{"formula": "amorphous Ga-Zn-O with Ga:Zn = 1:5", "case": "O atom (bonded to 1 Ga and 2 Zn at 1.82 to 2.04 Å), defect-free, quenched sample 3", "xc": "r2SCAN", "remark": "such values missed their lab check; a learned potential made the glass; the sign means little, as η is near 1", "¹⁷O QCC (C_Q) [MHz]": 4.69, "electric field gradient asymmetry parameter": 0.92}